Computed values

compound  case  functional  remark  surface distortion energy [eV]  adsorbate distortion energy [eV]  interaction energy of the strained adsorbate and surface in the distortion/interaction analysis [eV]  nonlocal dispersion component of E$_{ads}$ [eV]
SiMe3(NHSiMe3) adsorbed on bare rutile SnO2(110)  coverage 0.78 per nm², intact  r2SCAN+rVV10  at best metastable, as a reacted form is lower in r2SCAN+rVV10  0.47  0.92  -3.64  -0.85
GaMe3 adsorbed on bare TaC(100)  coverage 0.78 per nm², intact  r2SCAN+rVV10  -  0.22  0.93  -2.81  -0.56
B$_{2}$H$_{6}$ adsorbed on NH$_{2}$/NH$_{3}$-terminated GaN(0001), 3 NH$_{2}$ and 1 NH$_{3}$ per 4 top Ga atoms  coverage 0.95 per nm², intact  r2SCAN+rVV10  the slab has an unscreened polarization field  0.01  0.00  -0.28  -0.16
SiH3NMe2 adsorbate on the bare Au(111) surface  coverage 0.86 per nm², intact  r2SCAN+rVV10  the real surface's reconstruction is left out  0.03  0.09  -1.06  -0.51